When hexagonal Y₃Pd₂PtIn₃ in P6̄2m, No. 189 is calculated with r2SCAN, the plasma frequency is 3.67 eV, the rms band velocity at the Fermi level is 3.42 ×10⁵ m/s, the ρλ is 15.3 ×10⁻¹⁶ Ω m², the lowest Drude plasma frequency is 2.96 eV, the maximum plasma frequency is 4.80 eV and the product of resistivity and electron mean free path along the most favourable axis is 9.32 ×10⁻¹⁶ Ω m². When orthorhombic Ba₂BiSnS₅ in Cmc2₁, No. 36 is calculated with r2SCAN+rVV10, the barycentre of the filled part of the Sn 5s band referenced to the Fermi energy is -7.99 eV, the 5p orbital population per Sn atom (occupied states) is 2.0, the 3p orbital population per S atom (occupied states) is 5.0 and the barycentre of the filled part of the S 3p band referenced to the Fermi energy is -3.55 eV. When tetragonal CrNi₁₅Sb₄ in P4/mmm, No. 123 is calculated with r2SCAN, the magnetic polarization J is 0.19 T and the spin polarization P at the Fermi energy is 30 %. We ran r2SCAN+rVV10 on tetragonal ordered CaTe₀.₂Se₀.₈ in I4/m, No. 87 and found that its mean atomic volume is 27.0 A^3/atom.